Calculated properties

Compound & Symmetry & System & Theory & Median phonon mean free path for heat conduction [nm] & Median group velocity of heat-carrying phonons [km/s] & Median phonon scattering time for heat-carrying modes [ps] \\
\hline
C54 TiGe2 & Fddd & at 300 K & r²SCAN & 38 & 3.1 & 12 \\
rhombohedral UCa$_{3}$O$_{6}$ & R-3, rhombohedral & for T = 300 K & r²SCAN & 56 & 2.7 & 19 \\